{"compound": "K2CuP", "space_group": "Cmcm, orthorhombic", "system": "point defect Ni_Cu, 1 out of 8", "method": "optPBE-vdW", "remark": "doubtful: it includes the strain energy of another functional's geometry", "substitution energy [eV]": 0.6}
{"compound": "RuAl2", "space_group": "I4/mmm", "system": "Bi substituting for Al, 1 in 18", "method": "DFT-HSE06", "remark": "doubtful: it includes the strain energy of another functional's geometry", "substitution energy [eV]": 4.4}